First-principles data

GGA-PBEsol run on orthorhombic Co4 Ga3 Mn1 in Pmmm finished: maximum first-shell bond length around manganese = 2.881 Å